DFT results

Q: What does ωB97M-V without VV10//ωB97X-D3(BJ) give for gaseous GaCl3(AsH3) (name: (arsine)trichlorogallium)?
A: The permanent dipole moment (PDM) is 5.58 D.